Task: estimate the r2SCAN+rVV10 result for a Si atom (bonded to 4 F, and to O of the surface) of intact adsorbed SiF4 on aminated m-HfO$_2$(001) with 3.8 bridging NH$_2$/nm² and 3.8 bridging OH/nm² (adsorbate coverage of 0.95 per nm²) (remark: the surface is metastable, as it has a lower form).
Answer: smallest bonded Si–F distance 1.59 Å, largest bonded Si–F distance 1.81 Å, Si–O(surf) bond length 1.71 Å and Δz above the uppermost heavy atom of the adsorbate-free surface 1.3 Å